First-principles data

At the a tunnelling model on r2SCAN (VASP, relaxed, spin orbit: False) level, the antimony dopant replacing germanium at site 4 of atomic plane 4 (coordinated by 3 Ge and 1 Si) at the interface between Si₀.₅Ge₀.₅ and amorphous Ti₀.₅₀(Si,Ge)0.50, sample 2 shows a log10 of the specific contact resistance in Ω cm² of -9.49. According to a tunnelling model on r2SCAN (VASP, relaxed), the boron dopant replacing germanium at site 6 of plane 1, next to 1 Ti, 1 Ge and 2 Si atoms, in an amorphous Ti₀.₅₀(Si,Ge)0.50 contact to Si₀.₅Ge₀.₅ (wide sample 6) has a log10 of the specific contact resistance in Ω cm² of -9.17. According to a tunnelling model on HSE06 + SOC, substitutional Ga on Si site 13 (6 Ti and 1 Si neighbors) in the film of the amorphous Ti₀.₅₀Si₀.₅₀/Si contact (sample 8) has a log10 of the specific contact resistance in Ω cm² of -8.60. According to a tunnelling model on r2SCAN (VASP, relaxed), As for Si in plane 4 (site 1, with 4 Si as neighbours) at a contact of amorphous Ti0.50Si0.50 on Si, wide sample 6 has a log10 of the specific contact resistance in Ω cm² of -9.40.